Simulation summary

CoAl15Sn8O32 [P1] by r2SCAN (remark: the magnetic order is undecided) → magnetic moment per atom 0.1 Bohr magnetons per atom
GeSe2 [Fdd2] by r2SCAN+rVV10 → magnetic moment per atom 0.0 Bohr magnetons per atom
NiOsSb6 [C2/m] by r2SCAN+rVV10 → magnetic moment per atom 0.0 Bohr magnetons per atom
Mg2SiSe4 [Pnma] by r2SCANh → magnetic moment per atom 0.0 Bohr magnetons per atom
NaMn2N3 [Cmc21] by r2SCAN → magnetic moment per atom 0.0 Bohr magnetons per atom
Cd4MgS5 [I-4m2] by r2SCAN+rVV10 → magnetic moment per atom 0.0 Bohr magnetons per atom
N2RuSr2 [I4/mmm] by r2SCAN+rVV10 → magnetic moment per atom 0.0 Bohr magnetons per atom
NbTe3 [Cmcm] by vdW-DF-cx → magnetic moment per atom 0.0 Bohr magnetons per atom
Rb2AgHg2Cl8 [C2/m] by r2SCAN+rVV10 → magnetic moment per atom 0.0 Bohr magnetons per atom
O3PbRb2 [Cmc21] by r2SCAN+rVV10 → magnetic moment per atom 0.0 Bohr magnetons per atom
AlSi2Y2 [Immm] by PBEsol → magnetic moment per atom 0.0 Bohr magnetons per atom
Be15O16V [P1] by r2SCAN (remark: the magnetic order is undecided) → magnetic moment per atom 0.1 Bohr magnetons per atom
K2P2Pd3 [Cmcm] by r2SCAN → magnetic moment per atom 0.0 Bohr magnetons per atom
Ca3OZn [Imma] by r2SCAN+rVV10 → magnetic moment per atom 0.0 Bohr magnetons per atom
CuHO5STl [P21/m] by r2SCAN+U+rVV10 (remark: the magnetic order is undecided) → magnetic moment per atom 0.1 Bohr magnetons per atom
Ag6F12Mg [R-3] by r2SCAN+rVV10 → magnetic moment per atom 0.2 Bohr magnetons per atom